Calculations on Ba4La2Cu2O9 (P-4n2) with r²SCAN shifted to the HSE06 gap yield a refractive index at 589 nm (across c) of 2.01 and a refractive index at 589 nm (along c) of 2.36.

With r²SCAN shifted to the HSE06 gap, we obtain for CaCu2O4 (Pbcm) a refractive index at 589 nm (along a) of 2.29, a refractive index at 589 nm (along b) of 3.19 and a refractive index at 589 nm (along c) of 3.42.

Calculations on Co2CrTi3(PO4)6 (R3) with r²SCAN+U shifted to the HSE06 gap yield a refractive index at 589 nm (across c) of 1.83 and a refractive index at 589 nm (along c) of 1.65.

Calculations on Cd4ZnTe5 (R3m) with r²SCAN shifted to the HSE06 gap + SOC yield a refractive index at 589 nm (across c) of 2.97 and a refractive index at 589 nm (along c) of 2.99.

Calculations on K4Ac3PuS8 (R-3m) with r²SCAN+rVV10 shifted to the HSE06 gap yield a refractive index at 589 nm (across c) of 2.10 and a refractive index at 589 nm (along c) of 1.98.

With r²SCAN+rVV10 shifted to the HSE06 gap, we obtain for HIO3 (P2_12_12_1) a refractive index at 589 nm (along a) of 2.07, a refractive index at 589 nm (along b) of 2.18 and a refractive index at 589 nm (along c) of 2.13. Experiment gives HIO3 (P212121) a refractive index of 1.95 (at 589 nm) and a refractive index of 1.96 (α, single crystal, at 633 nm, along c).

Calculations on C12H11ClN4O (P-1) with r²SCAN+rVV10 shifted to the HSE06 gap yield a refractive index at 589 nm (at 18° from b) of 1.65, a refractive index at 589 nm (at 19° from c) of 1.84 and a refractive index at 589 nm (at 28° from a) of 2.13.

With r²SCAN shifted to the HSE06 gap, we obtain for RbAlTi2O6 (C2/c) a refractive index at 589 nm (at 34° from c) of 1.81, a refractive index at 589 nm (along b) of 1.87 and a refractive index at 589 nm (at 55° from a) of 1.88.

With r²SCAN+rVV10 shifted to the HSE06 gap, we obtain for C6H7N3O (C2/c) a refractive index at 589 nm (at 31° from c) of 1.78, a refractive index at 589 nm (along b) of 1.81 and a refractive index at 589 nm (at 45° from a) of 2.10.

Calculations on CuGaSeS (I2_12_12_1) with r²SCAN shifted to the HSE06 gap yield a refractive index at 589 nm (along a) of 3.05, a refractive index at 589 nm (along b) of 3.05 and a refractive index at 589 nm (along c) of 2.99.

With r²SCAN+rVV10 shifted to the HSE06 gap, we obtain for Rb3GdBr2Cl4 (C2) a refractive index at 589 nm (at 12° from c) of 1.54, a refractive index at 589 nm (at 12° from a) of 1.56 and a refractive index at 589 nm (along b) of 1.56.

With r²SCAN+rVV10 shifted to the HSE06 gap, we obtain for K3TiCl7 (Cm) a refractive index at 589 nm (at 19° from c) of 1.84, a refractive index at 589 nm (along b) of 1.89 and a refractive index at 589 nm (at 38° from a) of 1.90.

With r²SCAN shifted to the HSE06 gap, we obtain for β-Li5AlO4 a refractive index at 589 nm (along a) of 1.60, a refractive index at 589 nm (along b) of 1.63 and a refractive index at 589 nm (along c) of 1.60.

With r²SCAN+U shifted to the HSE06 gap, we obtain for SrMoO3 (P-1) a refractive index at 589 nm (at 45° from a) of 1.69, a refractive index at 589 nm (at 58° from c) of 2.59 and a refractive index at 589 nm (at 59° from b) of 2.65.

Calculations on C13H18BrClO3 (P2_1) with r²SCAN+rVV10 shifted to the HSE06 gap yield a refractive index at 589 nm (at 35° from c) of 1.63, a refractive index at 589 nm (at 35° from a) of 1.70 and a refractive index at 589 nm (along b) of 1.73.

Calculations on C14H8Se2 (P2_1/c) with r²SCAN+rVV10 shifted to the HSE06 gap yield a refractive index at 589 nm (nearly perpendicular to the ab plane) of 1.80, a refractive index at 589 nm (along b) of 2.17 and a refractive index at 589 nm (at 9° from a) of 2.54.

With r²SCAN+U shifted to the HSE06 gap, we obtain for Pb2Mo(PO4)(P2O7) (P2_1/c) a refractive index at 589 nm (along b) of 1.93, a refractive index at 589 nm (nearly perpendicular to the ab plane) of 1.95 and a refractive index at 589 nm (at 3° from a) of 1.97.

With r²SCAN+rVV10 shifted to the HSE06 gap, we obtain for C12H9ClN2S (P-1) a refractive index at 589 nm (at 28° from b) of 1.57, a refractive index at 589 nm (at 19° from a) of 1.97 and a refractive index at 589 nm (at 36° from c) of 2.29.

Calculations on Ga2Si2O7 (C2/m) with r²SCAN shifted to the HSE06 gap yield a refractive index at 589 nm (nearly perpendicular to the ab plane) of 1.73, a refractive index at 589 nm (along b) of 1.74 and a refractive index at 589 nm (at 4° from a) of 1.78.

Calculations on C7H10O5 (P2_1) with r²SCAN+rVV10 shifted to the HSE06 gap yield a refractive index at 589 nm (at 47° from c) of 1.59, a refractive index at 589 nm (along b) of 1.62 and a refractive index at 589 nm (at 19° from a) of 1.62.

With r²SCAN shifted to the HSE06 gap, we obtain for SbO2 (Pnna) a refractive index at 589 nm (along a) of 2.24, a refractive index at 589 nm (along b) of 2.24 and a refractive index at 589 nm (along c) of 2.12. When SbO2 (cervantite, Pna21) is measured, the refractive index is 2 (at 589 nm) and the refractive index is 2 (at 589 nm, single value listed).

With r²SCAN shifted to the HSE06 gap + SOC, we obtain for LiCa2BiSe4 (P2/m) a refractive index at 589 nm (at 49° from c) of 3.34, a refractive index at 589 nm (along b) of 3.46 and a refractive index at 589 nm (at 30° from a) of 3.68.

With r²SCAN shifted to the HSE06 gap + SOC, we obtain for CsAg2BiS3 (P2_1/c) a refractive index at 589 nm (nearly perpendicular to the bc plane) of 3.20, a refractive index at 589 nm (along b) of 3.36 and a refractive index at 589 nm (at 7° from c) of 3.64.

Calculations on AgBiF4 (I4_1/amd) with r²SCAN shifted to the HSE06 gap + SOC yield a refractive index at 589 nm (across c) of 1.82 and a refractive index at 589 nm (along c) of 1.83.

With r²SCAN shifted to the HSE06 gap, we obtain for BaUPO2 (Cmcm) a refractive index at 589 nm (along a) of 3.38, a refractive index at 589 nm (along b) of 2.54 and a refractive index at 589 nm (along c) of 3.26.

With r²SCAN shifted to the HSE06 gap, we obtain for Ca2Ag2IrO6 (C2/m) a refractive index at 589 nm (along b) of 2.30, a refractive index at 589 nm (at 25° from a) of 2.33 and a refractive index at 589 nm (at 31° from c) of 2.67.

With r²SCAN shifted to the HSE06 gap, we obtain for Li2AcAlO4 (I-42m) a refractive index at 589 nm (across c) of 1.82 and a refractive index at 589 nm (along c) of 1.85.

With r²SCAN+rVV10 shifted to the HSE06 gap, we obtain for K3ZnCl5 (I4/mcm) a refractive index at 589 nm (across c) of 1.65 and a refractive index at 589 nm (along c) of 1.66.

Calculations on KLiPuCl6 (P-31c) with r²SCAN+rVV10 shifted to the HSE06 gap yield a refractive index at 589 nm (across c) of 1.76 and a refractive index at 589 nm (along c) of 1.72.

Calculations on PtGeO4 (P2/m) with r²SCAN shifted to the HSE06 gap yield a refractive index at 589 nm (at 27° from c) of 2.31, a refractive index at 589 nm (at 27° from a) of 2.38 and a refractive index at 589 nm (along b) of 2.52.

Calculations on Fe2O(SO4)2 (C2/m) with r²SCAN+U shifted to the HSE06 gap yield a refractive index at 589 nm (along b) of 1.86, a refractive index at 589 nm (at 13° from c) of 1.88 and a refractive index at 589 nm (at 54° from a) of 1.92.

With r²SCAN+rVV10 shifted to the HSE06 gap, we obtain for Ba2GaAsTe5 (Cmc2_1) a refractive index at 589 nm (along a) of 4.75, a refractive index at 589 nm (along b) of 3.41 and a refractive index at 589 nm (along c) of 4.18.